DFT results

r²SCAN with a full core hole gives an O atom (neighbours Ga at 1.84 Å (which has 4 O), Zn at 1.96 Å (4 O), In at 2.15 Å (5 O)) in reduced-density amorphous InGaZnO4 (ρ = 5.53 g cm⁻³) (defect-free, quenched sample 4, 1 eV broadening, energy scale calibrated to ZnO's measured peak) (remark: such values missed their lab check; a learned potential made the glass) an onset of the O K-edge absorption (where the cross-section reaches 0.25 Mb) of 531.69 eV, a centroid of the O K-edge absorption (over 528 to 548 eV) of 538.53 eV, a peak energy of the O K-edge absorption (1st of 4 peaks) of 533.3 eV, a peak energy of the O K-edge absorption (2nd of 4 peaks) of 538.5 eV, a peak energy of the O K-edge absorption (3rd of 4 peaks) of 540.8 eV and a peak energy of the O K-edge absorption (4th of 4 peaks) of 545.4 eV.